At the HISS+SOC level, Al2BPAs2(11-20) in P3m1, no. 156 (thickness t = 9.4 Å) (remark: doubtful: it includes the strain energy of another functional's geometry) shows a surface energy of 0.52 J/m2. At the HSE06 level, the (001) surface of Co4GaSe8 in F-43m (15.0 Å film) shows a density of states within about 0.2 eV of the Fermi energy of 0.281 states/eV per atom. According to HSE06, substitutional Cd on the Ag site in GaAgMgCa in F-43m, no. 216 (1 in every 8 substituted) has a density of states within about 0.4 eV of the Fermi energy of 0.347 states/eV per atom. According to GAM, a neutral Cu monovacancy (next to 2 Cu and 8 Zn) in Zn9Cu3Mg in P-1, no. 2 (26-atom cell, chemical potentials of the pure elements) (remark: doubtful: it includes the strain energy of another functional's geometry) has a defect formation energy of 0.77 eV. At the PBEsol level, Co2La(11-20) in P6/mmm, no. 191 (thickness t = 5.8 Å) shows a mean NN distance of 2.448 angstrom, a vertical distance between the film's topmost and bottommost nuclei of 4.016 angstrom and a minimum distance between any two atoms of 2.150 angstrom. At the PBEsol level, a (101) film of BaCo2Si2 (about 11 Å thick (on the ordered crystal's own axes), with Ge for the outermost Si) shows a net magnetization of 0.10 μB per atom. At the MACE-MPA-0 (machine-learned potential) level, Ba2HgP2 in Cmc21 shows a formation enthalpy of -0.79 eV per atom. According to r2SCAN, HgCu2GeS3Te(010) in Cm, no. 8 (thickness t = 4.0 Å) has an electron affinity (EA) of 4.32 eV. At the PBEsol level, CdMgSSe in Cm, no. 8 shows a cell volume per atom of 25.3 A^3/atom. At the r2SCAN level, CoY3Te(110) in P21/m, no. 11 (thickness t = 3.5 Å) shows a density of states within about 0.2 eV of the Fermi energy of 0.915 states/eV per atom. At the PBEsol level, the (010) surface of Y2S3 in Pnma (3.8 Å film) shows an ionisation energy of 6.51 eV. At the HSE06 level, NbTlNa2O4 in I-42m, no. 121 shows a computed widest DOS gap near the Fermi level E_F of 4.586 eV and a computed HOMO-LUMO energy gap ΔE_HL of 4.586 eV. According to HISS, the (11-20) surface of Ba2Zn2SiSn in P-6m2 (9.0 Å film) has a computed E_g of 0.56 eV. At the r2SCAN+rVV10 level, the (100) surface of Ca5Ag in C2/m (12.1 Å film) shows a work function of 2.99 eV. According to r2SCAN, PdCu3Ir4 in C222, no. 21 has a ρ_calc of 16.56 g/cm^3, a mean NN distance of 2.642 angstrom, a unit-cell parameter a of 5.353 angstrom, a lattice constant b of 7.456 angstrom, a c-axis lattice parameter of 5.357 angstrom and a mean bond length at the Cu site for 12-fold coordination of 2.661 angstrom. At the M06-2X level, substitutional Ta on the Mg site in rock-salt MgSe (1 in every 27 substituted) shows a cell spin magnetic moment of 3 μB and a maximum atom-resolved spin moment of 1.957 μB. According to r2SCAN, AlGa4Ag3Ca2 in P-4m2, no. 115 has a density of states within about 0.4 eV of the Fermi energy of 0.406 states/eV per atom. At the vdW-DF-cx level, La2BiO2 in I4/mmm shows a density of states within about 0.4 eV of the Fermi energy of 0.176 states/eV per atom. At the HSE06+D3 level, a sheet of AgNCO in P21/m (1 layer) shows a computed E_g of 4.58 eV. At the LDA level, the (100) surface of MgIrGe in P4/nmm (12.2 Å film) shows a computed E_g of 0.00 eV. At the PBEsol level, substitutional N on the O site (next to 2 Ti) in Ti2HfBa3O9 in Amm2, no. 38 (doped with 11.1% nitrogen) shows a cell spin magnetic moment of 1 μB and a maximum atom-resolved spin moment of 0.515 μB. At the r2SCAN level, H substituting for O (site 3 of 3) in MgSeO4 in Pnma (1 in 32) shows a substitutional energy of 3.57 eV. At the r2SCAN level, In2PdRh in P4/mmm, no. 123 shows a density of states within about 0.4 eV of the Fermi energy of 0.426 states/eV per atom. At the HSE06 level, Sn2InAu4(010) in Pbam, no. 55 (thickness t = 15.6 Å) shows a work function of 4.38 eV. According to BLYP, the (11-20) surface of CrMo2CN2 in P-6m2 (4.2 Å film) (remark: doubtful: it includes the strain energy of another functional's geometry) has a surface energy of 2.19 J/m2. According to r2SCAN+SOC, the (100) surface of La2PtGa in P21/m (11.4 Å film) (remark: doubtful: it includes the strain energy of another functional's geometry) has a surface energy of 0.91 J/m2. At the LDA level, SnAu2Ba2(100) in Immm, no. 71 (thickness t = 9.5 Å) shows a computed E_g of 0.00 eV. According to LDA, AlAg6(11-20) in R-3, no. 148 (thickness t = 3.8 Å) (remark: doubtful) has a density of states within about 0.2 eV of the Fermi energy of 0.312 states/eV per atom. According to HSE06, Ta substituting for Ti in Ti3Pt in Pm-3n (1 in 24) has a substitutional energy of 0.03 eV. According to r2SCAN, Zn4Ba3Ge2(010) in C2/m, no. 12 (thickness t = 6.6 Å) has a mean NN distance of 2.759 angstrom, a vertical distance between the film's topmost and bottommost nuclei of 4.949 angstrom and a minimum distance between any two atoms of 2.418 angstrom. According to TASK, a sheet of PbMn2Br6 in C2/m (2 layers) has an ionisation energy of 6.98 eV. At the PBEsol level, Pd3Ti2 in C2/m, no. 12 shows a density of states within about 0.4 eV of the Fermi energy of 0.919 states/eV per atom.